With PBEsol, we obtain for monoclinic Sc<sub>3</sub>YO<sub>8</sub> in Cm (-0.8% biaxial strain in the (010) plane) a strain-induced change in total energy of 1.102 meV per atom and a mean biaxial stress (tension positive) of -1.994 GPa.
With rev-vdW-DF2, we obtain for As2Se3 in R-3m (+3.6% biaxial strain in the (0001) plane) a strain-induced change in total energy of 18.66 meV per atom and a mean biaxial stress (tension positive) of 3.459 GPa.